| Compound | Space group | Method | Result |
|---|---|---|---|
| Ga2PSb | Cm | LDA | formation energy from the elements -0.2 eV per atom |
| Al3As4B | Amm2 | r²SCAN | calculated VBM–CBM gap 0.8 eV |